Simulation summary

orthorhombic Hf$_{3}$ZrSe$_{8}$ (space group Pmm2) was studied in HSE06@PBE, where its theoretical smallest direct gap equals 1.144 eV.
Na2Be2O3 (space group P21/c) (+1.12% shear strain between [001] and [010]) was studied in CHGNet 0.3.0 (machine-learned potential) (remark: without LO-TO splitting), where its highest optical phonon frequency at Γ equals 836 cm^-1.